Computed values

r²SCAN on HSE06 geometries gives the Pt(Ga) defect in InGaZnO4 (#10) (Ga and Zn ordered in rows, charge +2, spin 1/2, about C1 symmetry, nucleus: O with 1 Pt at 1.85 Å and 2 Zn at 2.10 to 2.13 Å, 1.85 Å from the atom with the most spin) (remark: in a test radical the isotropic part was over 25% off the all-electron value) an isotropic part of the ¹⁷O hyperfine tensor of -27.3 MHz and an A_dip(¹⁷O) (A∥ = A_iso + 2A_dip) of -32.7 MHz.

PBEsol on HSE06 geometries predicts that Fe on Hf's site in monoclinic HfO2 (P21/c) (charge 0, spin 2, about C1 symmetry, nucleus: O with 1 Fe at 1.82 Å and 2 Hf at 2.13 to 2.17 Å, 1.82 Å from the atom with the most spin) (remark: the ground state is unsure) has an isotropic part of the ¹⁷O hyperfine tensor of -4.21 MHz, an A_dip(¹⁷O) (A∥ = A_iso + 2A_dip) of 3.72 MHz, a ¹⁷O quadrupolar coupling constant CQ of -4.54 MHz and an atomic spin population (Voronoi partitioning) of 0.152 electrons.

PBEsol on HSE06 geometries predicts that the Fe(Zn) defect in wurtzite ZnO (#186) (charge +1, spin 5/2, about C3v symmetry, nucleus: O with 1 Fe at 1.90 Å and 3 Zn at 2.03 Å, 1.9 Å from the atom with the most spin, mean of 4 alike) has an isotropic part of the ¹⁷O hyperfine tensor of -10.1 MHz, an A_dip(¹⁷O) (A∥ = A_iso + 2A_dip) of -1.93 MHz, a ¹⁷O quadrupolar coupling constant CQ of -0.08 MHz and an atomic spin population (Voronoi partitioning) of 0.210 electrons.

DD-PBE0 on HSE06 geometries gives interstitial H next to interstitial H in rutile TiO2 (P42/mnm) (charge +1, spin 1/2, about C1 symmetry, nucleus: O with 3 Ti at 1.89 to 2.04 Å and 1 H at 2.01 Å, 2.04 Å from the atom with the most spin) (remark: this charge is never the stable one) an isotropic part of the ¹⁷O hyperfine tensor of 5.17 MHz, an A_dip(¹⁷O) (A∥ = A_iso + 2A_dip) of -2.51 MHz, a ¹⁷O quadrupolar coupling constant CQ of -1.14 MHz and an atomic spin population (Voronoi partitioning) of 0.012 electrons.

r²SCAN on HSE06 geometries gives C on Si's site next to Ge on Si's site in alpha-quartz SiO2 (P3221) (charge +1, spin 1/2, about C1 symmetry, nucleus: O with 1 Si at 1.66 Å, with the most spin) (remark: in a test radical the isotropic part was over 25% off the all-electron value) an isotropic part of the ¹⁷O hyperfine tensor of -92.6 MHz and an A_dip(¹⁷O) (A∥ = A_iso + 2A_dip) of -132 MHz.

PBEsol on HSE06 geometries predicts that the V(Ge) defect in rutile GeO2 (#136) (charge -3, spin 1/2, about C1 symmetry, nucleus: O with 2 Ge at 1.77 to 1.78 Å, 2.79 Å from the atom with the most spin) has an isotropic part of the ¹⁷O hyperfine tensor of -6.08 MHz, an A_dip(¹⁷O) (A∥ = A_iso + 2A_dip) of -8.93 MHz and an atomic spin population (Voronoi partitioning) of 0.058 electrons.

PBEsol on HSE06 geometries gives Si on In's site next to interstitial O in bixbyite In2O3 (Ia-3) (charge +2, spin 1/2, on the In site with 6 O at a mean 2.19 Å, about C1 symmetry, nucleus: O with 1 Si at 1.77 Å and 2 In at 2.21 to 2.25 Å, 2.36 Å from the atom with the most spin) an isotropic part of the ¹⁷O hyperfine tensor of -10.6 MHz, an A_dip(¹⁷O) (A∥ = A_iso + 2A_dip) of -17.8 MHz and an atomic spin population (Voronoi partitioning) of 0.112 electrons.

PBEsol on HSE06 geometries gives the C(Al)–V(Al) complex in α-Al2O3 (#167) (charge 0, spin 1, about C1 symmetry, nucleus: O with 4 Al at 1.86 to 2.04 Å, 6.26 Å from the atom with the most spin) (remark: the ground state is unsure) an isotropic part of the ¹⁷O hyperfine tensor of -8.07 MHz, an A_dip(¹⁷O) (A∥ = A_iso + 2A_dip) of -10.4 MHz, a ¹⁷O quadrupolar coupling constant CQ of 2.89 MHz and an atomic spin population (Voronoi partitioning) of 0.126 electrons.

r²SCAN on HSE06 geometries predicts that the O(C)–O(C) complex in 4H-SiC (4H polytype, charge +1, spin 1/2, on the hexagonal site of C and the hexagonal site of C, about C1 symmetry, nucleus: O with 2 Si at 1.68 to 1.71 Å, part of the defect, 2.32 Å from the atom with the most spin) (remark: this charge is never the stable one; in a test radical the isotropic part was over 25% off the all-electron value) has an isotropic part of the ¹⁷O hyperfine tensor of -80.2 MHz and an A_dip(¹⁷O) (A∥ = A_iso + 2A_dip) of -9.95 MHz.

hybrid DFT (HSE06) gives the Cu(Hf) defect in HfZrO4 (#7) (polar orthorhombic phase, Hf and Zr in alternate (001) planes, charge -2, spin 1/2, about C1 symmetry, nucleus: O with 2 Zr at 1.95 to 2.05 Å and 1 Cu at 2.21 Å, 2.21 Å from the atom with the most spin) an isotropic part of the ¹⁷O hyperfine tensor of 2.19 MHz, an A_dip(¹⁷O) (A∥ = A_iso + 2A_dip) of -0.65 MHz, an atomic spin population (Voronoi partitioning) of -0.003 electrons and a spin-up minus spin-down p occupation in the atom's PAW sphere of -0.001 electrons.

DD-PBE0 on HSE06 geometries predicts that the W(Ga) defect in beta-Ga2O3 (charge +2, spin 1/2, on the Ga site with 6 O at a mean 2.00 Å, about Cs symmetry, nucleus: O with 1 W at 1.91 Å and 2 Ga at 1.93 Å, 1.91 Å from the atom with the most spin) has an isotropic part of the ¹⁷O hyperfine tensor of 2.86 MHz, an A_dip(¹⁷O) (A∥ = A_iso + 2A_dip) of 1.66 MHz, a ¹⁷O quadrupolar coupling constant CQ of 3.91 MHz and an atomic spin population (Voronoi partitioning) of -0.005 electrons.

r²SCAN on HSE06 geometries gives the Al(Si)–V(N) complex in sinoite (Si2N2O) (charge -1, spin 1/2, about C1 symmetry, nucleus: O with 2 Si at 1.62 to 1.65 Å, 1.65 Å from the atom with the most spin) (remark: in a test radical the isotropic part was over 25% off the all-electron value) an isotropic part of the ¹⁷O hyperfine tensor of -28.6 MHz and an A_dip(¹⁷O) (A∥ = A_iso + 2A_dip) of -5.96 MHz.

hybrid DFT (HSE06) predicts that the La(Zr) defect in monoclinic ZrO2 (charge +2, spin 3/2, about C1 symmetry, nucleus: O with 2 Zr at 2.06 to 2.24 Å, 1 O at 2.31 Å and 1 La at 2.37 Å, 6.0 Å from the atom with the most spin, mean of 2 alike) (remark: a lower, rearranged state exists) has an isotropic part of the ¹⁷O hyperfine tensor of -20.2 MHz, an A_dip(¹⁷O) (A∥ = A_iso + 2A_dip) of -27.1 MHz, a ¹⁷O quadrupolar coupling constant CQ of -8.73 MHz, a quadrupole asymmetry parameter of 0.17, an atomic spin population (Voronoi partitioning) of 0.509 electrons and a s-orbital spin population in the atom's PAW sphere of 0.011 electrons.

r²SCAN on HSE06 geometries gives the Al(Si) defect in HfSiO4 (#141) (charge +1, spin 1, about C2 symmetry, nucleus: O with 1 Si at 1.63 Å and 2 Hf at 2.11 to 2.32 Å, 2.75 Å from the atom with the most spin, mean of 2 alike) (remark: a lower, rearranged state exists; in a test radical the isotropic part was over 25% off the all-electron value) an isotropic part of the ¹⁷O hyperfine tensor of -3.51 MHz and an A_dip(¹⁷O) (A∥ = A_iso + 2A_dip) of -3.91 MHz.

r²SCAN on HSE06 geometries predicts that the V(Sn) defect in rutile SnO2 (#136) (charge -2, spin 1, about Ci symmetry, nucleus: O with 2 Sn at 2.07 to 2.10 Å, with the most spin, mean of 2 alike) (remark: this charge is never the stable one; in a test radical the isotropic part was over 25% off the all-electron value) has an isotropic part of the ¹⁷O hyperfine tensor of -50.5 MHz and an A_dip(¹⁷O) (A∥ = A_iso + 2A_dip) of -62.9 MHz.